We ran PBEsol ΔSCF on r2SCAN+rVV10 geometries on a surface Al atom (bonded to 4 O, and to O of the adsorbate; 1.1 Å below the adsorbate-free surface's top heavy atom) beside intact adsorbed Hf(MeCp)2Me(OMe) on Al₂O₃ (amorphous, 7.2 surface OH per nm²) (coverage 0.45 per nm²) (remark: its lab check passed, but had no case like this; one small patch, and a learned potential made the glass; the surface is metastable, as it has a lower form; a bond of the surface opens) and found that its core-level Al 2p3/2 binding-energy shift (relative to the substrate's own line) is 0.28 eV. We ran HSE06 ΔSCF on r2SCAN+rVV10 geometries on a surface Al atom (bonded to 4 N, and to Ga of the adsorbate; 1.0 Å below the adsorbate-free surface's top heavy atom) beside reacted GaEt3 (split into C4H10Ga (on Al and N) and C2H5 (on Al)) on bare AlN(10-10) (coverage 1.08 per nm²) (remark: its lab check passed, but had no case like this; other products may be lower) and found that its core-level Al 2p3/2 binding-energy shift (relative to the substrate's own line) is 0.24 eV.